crystal; symmetry; theory; result
wurtz-stannite Li2CdGeO4; -; DFT-r2SCAN; "second-order elastic constant C44 27.6 GPa; second-order elastic constant C55 41.6 GPa; second-order elastic constant C66 43.3 GPa"
monoclinic Li2In2SiSe6; Cc, monoclinic; r2SCAN+rVV10; second-order elastic constant C46 -1.4 GPa